First-principles data

| crystal | space group | case | functional | remark | result |
|---|---|---|---|---|---|
| Nb4AsP3 | C2 | - | AM05 | - | density of states within about 0.4 eV of the Fermi energy 0.278 states/eV per atom |
| TiRu3O8 | #71 | (001) plane strained biaxially by +1.6%, remaining dimensions unchanged | revPBE | - | density of states within about 0.4 eV of the Fermi energy 0.698 states/eV per atom |
| EuZnAlP2 | #8 | - | DFT-PBE | doubtful | density of states within about 0.4 eV of the Fermi energy 0.504 states/eV per atom; spin polarization near E_F 48.73 % |
| V4AlS8 | #216 | - | WC | - | density of states within about 0.4 eV of the Fermi energy 0.495 states/eV per atom; highest spin moment of any atom 1.005 μ_B |
| NbMnIrNi | #25 | +1% [100] uniaxial strain, lateral dimensions fixed | DFT-PBEsol | - | density of states within about 0.4 eV of the Fermi energy 0.954 states/eV per atom; highest spin moment of any atom 2.749 μ_B; strain energy per atom 1.231 meV per atom; uniaxial stress σ (positive in tension) 3.324 GPa |
| Zn5Ge3O8 | #8 | same cell size and shape as Sn5Ge3O8 | vdW-DF-C09 | - | density of states within about 0.4 eV of the Fermi energy 0.167 states/eV per atom |
| TiMn2 | #194 | - | LAK | - | density of states within about 0.4 eV of the Fermi energy 1.117 states/eV per atom |
| HfZr2TaSe8 | #10 | ε_[001] = -3.6%, uniaxial | PBE+D3(BJ) | - | density of states within about 0.4 eV of the Fermi energy 0.289 states/eV per atom; strain energy per atom 6.113 meV per atom; uniaxial stress σ (positive in tension) -2.441 GPa |
| HfTi3Si8 | #44 | - | DFT-PBE | - | density of states within about 0.4 eV of the Fermi energy 0.290 states/eV per atom |
| Zr2Ti2Hf3Si5 | #5 | - | PW91 | - | density of states within about 0.4 eV of the Fermi energy 0.707 states/eV per atom |
| Be5Fe2Al4 | #12 | -2.4% (001) biaxial strain | DFT-PBE | - | density of states within about 0.4 eV of the Fermi energy 0.379 states/eV per atom; mean biaxial stress (tension positive) -8.115 GPa |
| Hf2ZrGeSe8 | #160 | - | DFT-PBE | - | density of states within about 0.4 eV of the Fermi energy 0.339 states/eV per atom |